Computed values

BEEF-vdW predicts that a neutral magnesium-site vacancy (VMg) in MgNbPd6 (space group P4/mmm, No. 123) (32 atoms/cell) has a D(E) averaged from about 0.4 eV below to about 0.4 eV above EF of 0.660 states/eV per atom.

SevenNet-l3i5+D3(BJ) (machine-learned potential) gives the Ca2CdO3(001) surface (space group Immm, No. 71) (10.0 Å thin film) a surface formation energy of 1.72 J m-2.

hybrid DFT (HSE06) gives ordered Sr0.8Ca0.2S (space group I4/mmm, No. 139) an a-axis lattice constant of 4.228 angstrom, a c of 29.83 angstrom, a ρ of 3.430 g/cc, an avg. NN distance rNN of 2.942 angstrom and a separation of the closest pair of atoms of 2.892 angstrom.

HISS+SOC gives the CdSnSb2(110) surface (space group I-42d, No. 122) (18.4 Å thin film) an ionization potential (IP) of 4.89 eV.

DFT (r2SCAN) predicts that neutral zinc on the gold site (ZnAu) (4-fold site) in Ba2Au3Zn4Sn (space group C222, No. 21) (30 atoms per supercell, pure elements as reference) has an energy of formation of 0.58 eV.

r²SCAN+D3(BJ) predicts that Ag2SiSe3 (space group Cm, No. 8) has an average volume per atom of 24.1 Å^3/atom.

DFT (r2SCAN) gives palladium replacing platinum (PdPt) in Pt2Ag (space group I4/mmm, No. 139) (site fraction 1/18) a D(E) averaged from about 0.4 eV below to about 0.4 eV above EF of 0.995 states/eV per atom.

hybrid DFT (HSE06) gives I substituting for Br (4-fold site) in CsBr3 (space group Pnma) (1 in 24) a calculated widest gap in the density of states around EF of 3.373 eV and a calculated electronic gap between occupied and empty levels of 3.373 eV.